Computed values

the gas-phase electron-impact dissociative ionization e + MoH₂F → MoHF⁺ + H + 2e was studied in r²SCAN-D4//ωB97X-D3(BJ) (remark: not checked against measurements), where its thermodynamic threshold (T = 0 K) equals 11.27 eV.
The reaction GeH4 → GeH3* + H* (opening one of the surface's Si-Si bonds) on Si(100)-2×1:Cl, with a single Cl on every dimer atom (1.18 nm² cell) was studied in rev-vdW-DF2//r²SCAN+rVV10 (remark: not checked against measurements), where its reaction energy before product desorption, relative to the separated reactants equals 0.42 eV.